At the r²SCAN level, rhombohedral BaSr₂V₂O₈ (R3̄m) (remark: has imaginary modes) shows a minimum phonon frequency (negative if imaginary) of -96 1/cm, a max. phonon frequency of 929 1/cm and a maximum ωLO(Γ) of 929 1/cm. At the r2SCAN+rVV10 level, trigonal SnP₂O₆F₂ (P3̄) shows an energy above the ground-state hull of 0.0 meV per atom, an atomization energy per atom of 5.11 eV/atom, a density of 3.62 g/cm³ and a formation energy with SOC of -2.436 eV/atom. At the r²SCAN level, cubic Ba₂ErSbO₆ (Fm3̄m) shows a wavenumber ν̃ of the most intense IR line of 614 1/cm, an IR intensity of the most intense mode of 2971 km/mol, an infrared intensity sum of 8130 km/mol and a highest polar LO phonon frequency of 711 1/cm. At the HSE06 level, tetragonal Pb₂InI₅ (I4/mcm) shows a high-frequency dielectric constant of 7.14, a refractive index of 2.67, a birefringence of 0.168, a sub-bandgap reflectance of 0.207 and an optical polarizability of 47.4 Å³ per formula unit. According to r2SCAN+rVV10, trigonal SrMg₂BiSb (P3m1) (at 300 K) has a phonon frequency below which 50% of the heat is carried of 47 1/cm and a phonon frequency below which 90% of the heat is carried of 88 1/cm. According to r2SCAN + SOC, cubic CoAsS (P2₁3) (remark: The undoped crystal's own electrons and holes change the coefficient by 10 μV/K or more up to 10¹⁸ per cm³ at 900 K, and the second set's often at heavier doping and lower temperature too. Those values hang on the gap, and on giving electrons and holes the same relaxation time. r2SCAN usually makes a gap too narrow. HSE06 gives these bands a gap of 1.72 eV) has a ni at 600 K of 1.3e+16 cm^-3 and a ni at 900 K of 9.5e+17 cm^-3. According to HSE06, trigonal BaRhRuO₆ (P312) has a high-frequency dielectric constant of 9.39, a refractive index of 3.06, a birefringence of 1.596, a sub-bandgap reflectance of 0.258 and an optical polarizability of 23.5 Å³ per formula unit. At the HSE06 + SOC level, mobile electrons in tetragonal CdP₂ (I4₁22) shows a (S²σ/τ)_max at T = 600 K subject to abs(S) ≥ 100 μV/K of 14 ×10¹⁰ W/(m K² s) and a (S²σ/τ)_max at T = 900 K subject to abs(S) ≥ 100 μV/K of 32 ×10¹⁰ W/(m K² s). According to HSE06 + SOC, hole transport in orthorhombic Sr₂CaO₃ (Fddd) has an absolute Seebeck coefficient S(T = 900 K) at doping level N = 1e+18 cm⁻³ of 845 uV/K, an absolute Seebeck coefficient S(T = 900 K) at doping level N = 1e+19 cm⁻³ of 647 uV/K, an absolute Seebeck coefficient S(T = 900 K) at doping level N = 1e+20 cm⁻³ of 449 uV/K and an absolute Seebeck coefficient S(T = 900 K) at doping level N = 1e+21 cm⁻³ of 255 uV/K. At the r2SCAN+rVV10 level, monoclinic Cs₂Rb₃KI₆ (C2/m) shows an rms vibrational amplitude of cesium along a single axis at T = 298 K of 0.192 Å, an rms vibrational amplitude of rubidium along a single axis at T = 298 K of 0.195 Å, an rms vibrational amplitude of potassium along a single axis at T = 298 K of 0.205 Å and an rms vibrational amplitude of iodine along a single axis at T = 298 K of 0.197 Å. At the r2SCAN+rVV10 level, orthorhombic RbAgSe₄ (P2₁2₁2₁) shows a Rb-projected ⟨ωph⟩ of 68 1/cm, an Ag-projected ⟨ωph⟩ of 82 1/cm and a Se-projected ⟨ωph⟩ of 132 1/cm. At the r²SCAN level, tetragonal HoNi₄P₂ (P4₂/mnm) shows an rms vibrational amplitude of holmium along a single axis at T = 0 K of 0.030 Å, an rms vibrational amplitude of nickel along a single axis at T = 0 K of 0.041 Å and an rms vibrational amplitude of phosphorus along a single axis at T = 0 K of 0.044 Å.